DFT results

| Formula | System | Theory | Remark | Mean initial-state ΔE$_B$(O 1s) relative to the same atoms with no defect [eV] |
|---|---|---|---|---|
| amorphous In-Ga mixed oxide with a molar In-to-Ga ratio of 3:1 | 13 O atoms (those within 4 Å of the defect) at an O vacancy (charge +2; the missing O was bonded to 2 In and 1 Ga; nearest metals Ga at 2.0 Å, In at 2.5 Å, In at 3.0 Å, In at 3.2 Å and Ga at 3.4 Å) | r2SCAN meta-GGA | not checked against measurements; a learned potential made the glass; includes a lasting rearrangement of the glass; without the cell's charged background, about 0.2 eV higher per unit of positive charge | -0.07 |
| a-InGaZnO (In:Ga:Zn = 5:1:6) | 14 non-hydroxyl O atoms (those within 4 Å of the defect) at an O vacancy holding two H (charge +2; as one H on metal and a hydroxyl; the missing O was bonded to 2 In and 1 Ga; nearest metals Ga at 1.8 Å, In at 2.3 Å, In at 2.4 Å, Zn at 3.4 Å and Zn at 3.7 Å) | r2SCAN meta-GGA | not checked against measurements; a learned potential made the glass; without the cell's charged background, about 0.2 eV higher per unit of positive charge | 0.02 |
| a-InGaZnO (In:Ga:Zn = 1:3:2) | 12 O atoms (those within 4 Å of the defect) at an O vacancy holding one H (charge +1; as H on metal; the missing O was bonded to 1 Ga and 3 Zn; nearest metals Zn at 1.9 Å, Zn at 1.9 Å, Ga at 2.4 Å, Zn at 3.0 Å and Ga at 3.4 Å) | r2SCAN meta-GGA | not checked against measurements; a learned potential made the glass; without the cell's charged background, about 0.2 eV higher per unit of positive charge | 0.00 |